crystal & system & theory & electron work function [eV] \\
\hline
VSnS4 & nanosheet, ΔL/L_0 = +2% along the in-plane direction orthogonal to a shortest lattice vector, other dimensions clamped & GGA-PBEsol & 6.0 \\